HSE06 gives CaMgAgEu [F-43m] (remark: not the ground state) a frequency of the lowest Γ-point optical mode (negative values denote imaginary frequencies) of 53.07 cm-1.
OFR2 gives cubic ErMnCo4 intermetallic [#216] an electronic DOS in a window of about ±0.2 eV centered on the Fermi energy of 1.080 states/eV per atom, a spin polarisation of the electronic states near the Fermi level of -78.19 % and a maximum site-projected spin moment of 3.742 μB.
PBEsol+DMFT predicts that orthorhombic Ti2TaAl3 intermetallic [#47] has a largest long-lived d-shell local moment in the paramagnetic state of 0.228 μB, a maximum short-time (τ = 0) d-shell moment of 1.641 μB and a quasiparticle mass enhancement of 1.180.
r²SCAN+rVV10 gives monoclinic Mg2Ge2PBi3 [#5] ([001]–[010] shear strain: +4.5%) (remark: doubtful: the gap is so narrow that the bands may be crossed or inverted) a theoretical Eg (direct) of 0.157 eV.
LDA gives monoclinic Pd2GeO6 [#12] a theoretical bandgap energy of 1.2 eV.
mBJ gives monoclinic sodium yttrium bismuth telluride Na2YBiTe4 [#10] ((100) biaxial strain, ε∥ = +2%, ε⊥ = 0) a theoretical Eg (direct) of 1.900 eV.
SevenNet-l3i5 (machine-learned potential) gives cubic yttrium hafnium oxide Y3HfO [#221] an atomic volume of 22 Å³/atom.
Stillinger-Weber (force field) gives trigonal Cd3Zn3S2Se4 [#156] an atomic volume of 24 Å³/atom.